DFT results

Calculations on a Si atom (in C3H9Si; bonded to 3 C, and to N of the surface) of the adsorbed product of the step N-H* + SiMe3(NMe2) → N-SiMe3* + HNMe2 on aminated (001)-oriented monoclinic HfO2 with surface densities of 3.8 nm⁻² for bridging NH2 and 3.8 nm⁻² for bridging OH (areal coverage of 0.95 per square nanometer) with r2SCAN+rVV10 (remark: the surface is metastable, as it has a lower form; the product may have lower forms) yield an internuclear distance of the silicon-carbon bond of 1.87 Å, a Si–N bond length to the surface of 1.75 Å and a Δz above the uppermost heavy atom of the adsorbate-free surface of 1.7 Å.

With HSE06, we obtain for a substitutional Au atom in c-Si (total spin moment of 2 μB in the +1 charge state and 1 μB in the 0 charge state) (remark: the spin is unsure; such energies were too low in their lab check) an E_em for electron capture at q = +1 (vertical, if radiative) of 0.80 eV, a vertical photoionisation energy for electron release from charge state 0 of 1.02 eV, a vertical emission energy for radiative capture of a hole by the defect in charge state 0 of 0.12 eV and a vertical photoionization energy for hole emission from charge state +1 of 0.34 eV.

Calculations on L12 Al3Lu in Pm-3m (r2SCAN structure) with HSE06 + Boltzmann transport with a constant mean free path (remark: not checked against measurements) yield a Δρ_⊥/ρ_0 (orbital, averaged over three axes, Bλ = 100 T·nm) of 0.82 %, a Δρ_⊥/ρ_0 (orbital, averaged over three axes, Bλ = 1000 T·nm) of 21 %, a longitudinal Lorentz-force magnetoresistance Δρ/ρ_0 (three-axis mean, B × mean free path = 100 T nm) of 0.41 % and a longitudinal Lorentz-force magnetoresistance Δρ/ρ_0 (three-axis mean, B × mean free path = 1000 T nm) of 12 %.

With LAK on r2SCAN geometries, we obtain for an In atom (bonded to 6 O; 3.26 Å from the defect) at an O vacancy (charge +2; the missing O was bonded to 1 In and 2 Ga; nearest metals Ga at 2.1 Å, In at 2.4 Å, Ga at 2.6 Å, In at 3.3 Å and In at 3.3 Å) in a-InGaO (In:Ga = 2:1) (remark: such values missed their lab check, which had only other elements; a learned potential made the glass) a C_Q (e²qQ/h) of ¹¹⁵In of 220 MHz.

With HSE06//r2SCAN+rVV10, we obtain for the reaction HCl(g) → HCl(surface, split or whole) on hydroxylated (111) surface of bixbyite In2O3 with 3.4 bridging OH groups per nm², following adsorption of 3.4 HCl per nm² (cell area 1.78 nm²) (remark: not checked against measurements; a rebuilt layer, which a real surface needn't reach) a mean energy of reaction for building up this coverage from zero of -1.48 eV and a coverage-averaged reaction energy, 2.3 nm⁻² → this coverage of -1.14 eV.

Calculations on an In atom (neighbours O at 2.07, 2.07, 2.13, 2.16 and 2.42 Å; nearest metal In at 3.31 Å; 2.84 Å from the defect) at interstitial H (charge +1; as a hydroxyl; nearest metals In at 2.7 Å, In at 2.7 Å, In at 2.8 Å, In at 3.0 Å and In at 3.1 Å) in amorphous In-Ga-Zn oxide (In:Ga:Zn = 4:1:1) with r2SCAN (remark: not checked against measurements; a learned potential made the glass; the structure isn't a minimum in HSE06; includes a lasting rearrangement of the glass; without the cell's charged background, about 0.2 eV higher per unit of positive charge; with the core hole its sign may differ) yield an In 1s BE shift (initial state only) vs. mean In BE of the defect-free film of 0.36 eV and a defect-induced initial-state shift in the In 1s binding energy of the same atom of -0.34 eV.

With ωB97M-V//r2SCAN+rVV10, we obtain for the reaction O-H* + AlMe2(OiPr) → O-AlMe(OiPr)* + CH4 (AlMe2(OiPr) = isopropoxodimethylaluminium) on a-SiO2 with a surface OH coverage of 4.1 per nm² (supercell area of 1.45 nm²) (remark: not checked against measurements; one patch of a glass that a learned potential made; the gaseous product is hardly bound there; the slab has a lower form) an energy of the adsorbed products relative to the separated reactants of -2.39 eV.

Calculations on amorphous Al3O3N with one added Ru atom (E_F − E_VBM = E_g/2) with r2SCAN (remark: not checked against measurements; a learned potential made the glass) yield a q of the most stable charge state of 1 e.

Calculations on the etch reaction LaCl3(s) + 3 H2(g) → LaH3(g) + 3 HCl(g) of LaCl3 (bulk) in P63/m with RPBE//r2SCAN+rVV10 (remark: only r2SCAN+rVV10 has a lab check's verdict) yield an overall reaction energy per removed atom of 8.54 eV.

Calculations on a Pb dopant on an Al site in w-AlN (net charge +1 e) with r2SCAN yield an off-center displacement of Pb of 0.00 Å.

With RPBE, we obtain for diffusion of the Si vacancy in bulk fluorite CoSi2 (remark: not checked against measurements) an E_m of 1.64 eV.

Calculations on anatase TiO2 with 1 Hf for Ti in 16 formula units (stress-free, space group P-4m2, the ideal anatase cell's axes a ≤ b) with PBEsol on r2SCAN+rVV10 geometries (remark: not checked against measurements) yield a mean Z*_aa(O) of -3.23 e, an average Born dynamical charge of O along b of -3.23 e and an average Born effective charge of O along the c axis of -2.83 e.

With r2SCAN, we obtain for La5Cu4P4O4Cl2 in I4/mmm (r2SCAN structure) a ⟨v_F⟩ of 4.69 ×10⁵ m/s.

Calculations on Cr_Se point defect in suspended monolayer 2H-WSe2 with HSE06 (remark: such sites, shapes and spins missed their lab check) yield a Q_B(Cr) at q = -1 of 0.61 e.

Calculations on the etch step *RuO2F + *F → RuO2F2(g) (the Ru is an adatom, and takes F from the terrace) on Ru(0001) with 4.0×10¹⁴ F/cm² on its terrace (cell area 1.01 nm²) with r2SCAN+rVV10 (remark: a structure isn't fully relaxed) yield a zero-point-energy contribution to the activation barrier of -0.01 eV.

With B2GP-PLYP-D3(BJ)//ωB97X-D3(BJ), we obtain for the gas-phase dissociative ionization e⁻ + AlMe(hfac) → Al(hfac)⁺ + CH3 + 2 e⁻ (hfac: hexafluoroacetylacetonato) (remark: not checked against measurements) a thermodynamic energy threshold E_thr at 0 K of 10.66 eV.

With ωB97M-V//ωB97X-D3(BJ), we obtain for gaseous CrO2 (name: chromium dioxide) (remark: not checked against measurements) an electron affinity at the fixed neutral geometry of 2.34 eV, an adiabatic electron affinity of 2.50 eV and a vertical photodetachment energy of the anion of 2.63 eV.

Calculations on the gas-phase dissociative ionization e⁻ + HfOF2 → HfOF⁺ + F + 2 e⁻ with B2GP-PLYP-D3(BJ)//ωB97X-D3(BJ) (remark: not checked against measurements) yield a thermodynamic energy threshold E_thr at 0 K of 14.07 eV.

Calculations on the aqueous cleavage of the Nb-O bond of NbO(OH)2-ONbO(OH)2 (a cluster model of Nb2O5) by F⁻ (3 further explicit waters, etchant at 1 mol/L, a path on which the metal first binds the new group) with LC-ωPBE-D3(BJ)/SMD//B3LYP-D4 (remark: this method missed its lab check; the change with temperature is unreliable; the metal has fewer neighbors than in many solids, so may react far more easily than its film; the metal may hold too few waters; ωB97M-V's barriers on metals are below measured ones; forms with a further bridge, which can be much lower, were left out) yield a base-10 logarithm of the per-bond Eyring rate in s⁻¹ at 80 °C and an etchant concentration of 1 mol L⁻¹ of 5.1.

With r2SCAN, we obtain for Mn on Ga's site in InGaZnO4 in P2/m (with its cations ordered, net spin 3 μB at charge +1 and 4 μB at charge 0) a generalised configuration coordinate offset ΔQ between the +1 and 0 charge states of 2.90 amu^½ Å and a maximum atomic displacement between charge states +1 and 0 of 0.27 Å.

With ωB97M-V/C-PCM//B3LYP-D4, we obtain for the aqueous-phase reaction between SiHF2(SiH3) and H2O2 forming H2O and SiF2(OH)(SiH3) (1 M undissociated species in pure water, implicit solvent only) (remark: checked against only a few measurements) a G(products) − G(reactants) at 25 °C of -452.8 kJ/mol.

Calculations on Cl on O's site in MgO in Fm-3m (charge +1) with PBEsol yield a nearest-neighbor Cl–Mg distance (6 Mg atoms) of 2.30 Å and a Cl–Mg bond-stretching stiffness for each of the 6 Mg atoms closest to Cl of 5.9 eV/Å².

Calculations on W on Hf's site in HfN in Fm-3m (rich limits set by the pure elements or spontaneous vacancies, ignoring other compounds) with r2SCAN (remark: not checked against measurements) yield a solution energy of W under Hf-rich conditions, relative to bulk W of 3.27 eV and a solution energy of W under N-rich conditions, relative to bulk W of 2.39 eV.

With r2SCAN-D4//ωB97X-D3(BJ), we obtain for the pre-reaction complex of the gas-phase ligand exchange SiH2I2 + AlH3 → SiH3I + AlH2I (calculated as a singlet) (remark: not checked against measurements) a ΔH(298 K) relative to separated reactants of -36.5 kJ/mol.